Formula	Space group	System	Functional	Remark	Ionization energy [eV]	lab value
orthorhombic Ag₂SnSe₃ (010)	Imm2, no. 44	film thickness 6.3 Å	r2SCAN meta-GGA	-	5.3	-
tetragonal RbAgI₂ (100)	I4̄m2, no. 119	film thickness 4.5 Å	HSE06 hybrid DFT	-	6.0	-
K2LaReN4	I-4	(100) surface, 15.2 Å film	DFT-LDA	-	3.9	-
Mo₃S₅Te	-	isolated sheet	r²SCAN+D3(BJ)	doubtful	5.4	-
hexagonal YTlSSe (112̄0)	P6₃mc, no. 186	film thickness 10.1 Å	r2SCAN meta-GGA	-	4.5	-
cubic stannic oxide (001)	Fd3̄m, no. 227	film thickness 8.9 Å	r2SCAN meta-GGA	-	6.5	SnO2 (P42/mnm): ionisation energy 8.6 eV
rock salt strontium sulphide (110)	-	film thickness 8.4 Å	r2SCAN meta-GGA	-	4.4	-
monoclinic Cd₄SSe₃ (010)	C2/m, no. 12	film thickness 3.9 Å	DFT-LDA	-	5.5	-
trigonal Pb₂Bi₂S₅	P3̄m1, no. 164	isolated sheet, 1L	r²SCAN+rVV10	-	6.3	-
tetragonal Sr₂CuCrO₃S (100)	P4/nmm, no. 129	film thickness 7.7 Å	r2SCAN meta-GGA	-	3.4	-
monoclinic SrLa₂SnO₆ (001)	P2₁/c, no. 14	film thickness 6.0 Å	r2SCAN meta-GGA	-	5.5	-
Mg2C3	Pnnm	(001) surface, 7.4 Å film	HISS	-	4.3	-
Ga2AlNAs2	Cm	(010) surface, 5.6 Å film	r²SCAN+SOC	-	5.4	-
cubic Rb₂OsF₆ (111)	Fm3̄m, no. 225	film thickness 14.9 Å	HSE06 hybrid DFT	-	5.2	-
monoclinic iron(II) pyrophosphate (010)	P2₁/c, no. 14	film thickness 14.7 Å	DFT (PBEsol)	-	4.5	-
HgZnS2	Pna21	(010) surface, 4.0 Å film	HSE06 hybrid DFT	-	6.6	-
SrAg2SeTe	P3m1	(11-20) surface, 9.0 Å film	r2SCAN meta-GGA	-	4.6	-
orthorhombic GaAlSb₂ (100)	Pmn2₁, no. 31	film thickness 13.0 Å	HSE06 hybrid DFT	-	5.1	-
rhombohedral SnGe₃S₂Se₂ (112̄0)	R3m, no. 160	film thickness 9.8 Å	DFT-LDA	-	4.7	-
CsGaBiH	P3m1	(11-20) surface, 9.1 Å film	HSE06 hybrid DFT	-	4.0	-
α-cristobalite germania (101)	P4₁2₁2, no. 92	film thickness 8.2 Å	SCAN+rVV10	-	8.9	-
HMnCl₃	-	isolated sheet	r²SCAN+rVV10	-	6.4	-
Zn6S5Se	C2	(100) surface, 17.2 Å film	DFT (PBEsol)	-	5.9	-
In2STe2	Imm2	(100) surface, 4.4 Å film	rev-vdW-DF2	-	5.5	-
hexagonal cesium hydride (101̄0)	P6₃/mmc, no. 194	film thickness 14.9 Å	r2SCAN meta-GGA	-	2.3	-
orthorhombic LuInO₃ (100)	Pnma, no. 62	film thickness 11.4 Å	r²SCAN+D4	-	6.0	-
SiP	R3m	sheet, 4 layers	HSE12	doubtful	5.8	-
trigonal Sn₂NiF₆ (101̄0)	P3̄, no. 147	film thickness 20.3 Å	DFT (PBEsol)	-	5.5	-
orthorhombic SrThBr₆	Pmma, no. 51	isolated sheet, 2L	HISS	-	7.9	-
β-RbCrCl₃ (110)	-	film thickness 12.0 Å	r²SCAN+rVV10	not the ground state	3.9	-
tetragonal Na₂TlPO₄ (100)	I4̄2m, no. 121	film thickness 11.2 Å	HISS+SOC	-	6.9	-
tetragonal GeSi₂ (100)	I4₁/amd, no. 141	7.8 Å film with H-terminated surfaces	HSE06 hybrid DFT	-	5.0	-